DFT results

r²SCAN+rVV10 gives the reaction Ru(tmm)(CO)3 → Ru(tmm)(CO)2* + CO (Ru(tmm)(CO)3 = tricarbonyl(trimethylenemethane)ruthenium) at a full inhibitor layer of (tert-butyl)(dimethylamino)dimethylsilane (bound by SiMe2(tBu)(NMe2) + H* → SiC6H15* + C2H7N; 0.7 per nm²) on methylated amorphous SiO$_2$ with 2.8 Si-CH$_3$/nm² and 1.4 OH/nm² (model of SiOCH) (slab cell with a surface area of 1.45 nm²) (remark: not checked against measurements; one patch of a glass that a learned potential made; the slab may have a lower form) a ΔE$_{rxn}$ (separated reactants → separated products) of 1.36 eV.
optB88-vdW//r²SCAN+rVV10 predicts that the reaction O-H* + Hf(NMe2)4 → O-Hf(NMe2)3* + HNMe2 (Hf(NMe2)4 = tetrakis(dimethylamido)hafnium) at a full inhibitor layer of (dimethylamino)trimethylsilane (bound by SiMe3(NMe2) + H* → SiC3H9* + C2H7N; 3.1 per nm²), less one molecule per cell, on m-HfO$_2$(-111) with surface hydroxyls present as bridging OH (2.3 nm⁻²) and terminal OH (2.3 nm⁻²) (slab cell with a surface area of 1.31 nm²) (remark: not checked against measurements; a surface atom is drawn up, over an unknown barrier; other bonds change too; the reference layer relaxed to a lower form) has a ΔE$_{rxn}$ (separated reactants → separated products) of -1.26 eV.
transition-state theory on r²SCAN+rVV10 predicts that the reaction [C4H9S]* + MoO2(acac)2 → acac* + [C4H9S]MoO2(acac) (MoO2(acac)2 = bis(acetylacetonato)dioxomolybdenum) at a full inhibitor layer of butanethiol (bound by BuSH → C4H9S* + ½ H2; 5.6 per nm²), less one molecule per cell, on clean (100)-oriented TiN surface (at a gas pressure of 10 Pa, in a 1.78 nm² simulation cell) (remark: not checked against measurements; a higher saddle may lie on the way; a structure isn't fully relaxed; from a constrained structure, not a true saddle; its electronic state is in doubt; other bonds change too; the reference layer relaxed to a lower form; with estimated vibrations) has a log10 of the net rate per site in s⁻¹ at 150 °C, ignoring competing reactions of -28.7, a log10 of the net rate per site in s⁻¹ at 250 °C, ignoring competing reactions of -24.0 and a log10 of the net rate per site in s⁻¹ at 350 °C, ignoring competing reactions of -20.9.
transition-state theory on optB88-vdW//r²SCAN+rVV10 predicts that (cyclopentadienyl)tris(dimethylamido)hafnium adsorbed on a full inhibitor layer of octylphosphonic acid (bound by OctPO3H2 → PC8H18O3* + ½ H2; 5.4 per nm²) on bare W(110) (1.48 nm² cell) (remark: not checked against measurements; with estimated vibrations) has a log10 of the first-order rate constant for molecular desorption in s⁻¹ at 150 °C of 9.6, a log10 of the first-order rate constant for molecular desorption in s⁻¹ at 250 °C of 11.5 and a log10 of the first-order rate constant for molecular desorption in s⁻¹ at 350 °C of 12.7.
transition-state theory on r²SCAN+rVV10 gives the reaction Ru(acac)3 → C15H20O6Ru* + H* (by C-H scission; Ru(acac)3 = tris(acetylacetonato)ruthenium) at a full inhibitor layer of acetic acid (bound by AcOH → C2H3O2* + ½ H2; 7.6 per nm²) on bare Ru(0001) (1.57 nm² cell, gas at 10 Pa) (remark: not checked against measurements; a higher saddle may lie on the way; the inhibitors move aside, over an unknown barrier; with estimated vibrations) an Arrhenius E$_a$ of the reaction from the adsorbed state at 250 °C of 2.58 eV, a log10(ν / s⁻¹) of the reaction out of the adsorbed state at 250 °C of 9.0, a lg(k/s⁻¹) for the reaction starting from the adsorbed state, 250 °C of -15.9 and a log10 of the reactive sticking coefficient at 250 °C of -30.6.
RPBE//r²SCAN+rVV10 gives the reaction CoCp2 → C10H9Co* + H* (by C-H scission; CoCp2 = bis(cyclopentadienyl)cobalt) on bare (110) face of molybdenum (slab cell with a surface area of 1.12 nm²) (remark: r2SCAN+rVV10 missed its lab check on barriers; crowded by its periodic images; the adsorbed molecule has a nearly broken bond) a surface reaction barrier starting from the adsorbed state of 0.51 eV.
optB88-vdW//r²SCAN+rVV10 gives the reaction MoO2(acac)2 → MoC10H14O5* + O* (MoO2(acac)2 = bis(acetylacetonato)dioxomolybdenum) on Si(100)-(2×1), with one H on each dimer atom (2.36 nm² cell) (remark: r2SCAN+rVV10 missed its lab check on barriers) a surface reaction barrier starting from the adsorbed state of 0.59 eV and a transition-state energy referenced to the reactants at infinite separation of -0.42 eV.
transition-state theory on r²SCAN+rVV10 gives bis(ethylcyclopentadienyl)ruthenium adsorbed on a full inhibitor layer of aniline (bound by aniline + OH* → C6H6N* + H2O; 4.9 per nm²), less one molecule per cell, on hydroxylated wurtzite ZnO(0001), with 5.6 bridging OH per nm² (1.44 nm² cell, gas at 10 Pa) (remark: not checked against measurements; the polar slab has an unscreened field; with estimated vibrations) a log10 θ$_{eq}$ of the intact molecule at 250 °C, neglecting reactions of -8.2.
transition-state theory on optB88-vdW//r²SCAN+rVV10 gives the reaction RuO4 → RuO3(Cl)* + O* (insertion of its Ru=O into the surface's bond to Cl, with what it took from the surface in brackets, in which further bonds part too) on Cu(100) surface with a c(2×2) half layer of Cl in fourfold hollows (at a gas pressure of 10 Pa, in a 1.01 nm² simulation cell) (remark: r2SCAN+rVV10 missed its lab check on sticking probabilities; a higher saddle may lie on the way; other bonds change too; the product can fall back, so it assumes a further step that takes 1 s; the saddle may be that of another motion) a log10 of the net rate per site in s⁻¹ at 150 °C, ignoring competing reactions of -12.0, a log10 of the net rate per site in s⁻¹ at 250 °C, ignoring competing reactions of -11.0, a log10 of the net rate per site in s⁻¹ at 350 °C, ignoring competing reactions of -11.2 and a log10 of the net rate per site in s⁻¹ at 450 °C, ignoring competing reactions of -11.3.